Compound  Space group  Case  Method  Remark  Result
baddeleyite-type NbON  P21/c  -  r2SCAN, without spin-orbit coupling, averaged at 300 K, over all directions  -  mean hole mass 1.47 mₑ
magnesium ruthenium antimonide (MgRuSb)  P4/nmm  -  DFT-r2SCAN  -  bulk modulus 97 GPa
monocalcium aluminate  P21  -  r2SCAN+U, scaled to measurement  -  energy of Mn²⁺'s emission from r2SCAN+U 2.09 eV
Zn2ScSbO6  R3  -  DFT-HSE06  -  theoretical least direct gap 4.31 eV
Sc3Te2Se2  C2/m  -  r2SCAN+rVV10  -  shear modulus 37 GPa; Young's modulus 92 GPa
Ag2CdSiTeS3  Cm  Sb_Te center  the study of a defect (r2SCAN, along one configuration coordinate)  -  defect's Huang-Rhys factor 7.6; room-temperature width of the acceptor's emission band 0.27 eV
LaPdSb2  P4/nmm  -  r2SCAN+rVV10  -  density 7.93 g/cm³; energy above competing phases 8 meV/atom; cohesive energy 4.56 eV/atom; states at Fermi level 0.68 per eV per atom
intermetallic Nb2Cu3Ga  P63/mmc  -  DFT-r2SCAN  the magnetic order is undecided  largest atomic moment 0.52 μB; magnetisation 0.18 T; size of the spin polarisation at Fermi level 49 %; lead of parallel spins over the best other order 3 meV per magnetic atom
manganese rhodium selenide (Mn2RhSe4)  C2/m  -  DFT-r2SCAN  -  bulk modulus 75 GPa
strontium bismuth vanadium oxide (Sr2BiVO6)  Cmc21  -  DFT-r2SCAN  -  formation energy -2.7 eV per atom
TbAs3S6  P21/m  -  r2SCAN+rVV10  -  density 4.27 g/cm³; energy above competing phases 43 meV/atom
Zr4Co  I4/mmm  -  DFT-r2SCAN  -  density 6.85 g/cm³; energy above competing phases 35 meV/atom; cohesive energy 5.59 eV/atom; states at Fermi level 1.05 per eV per atom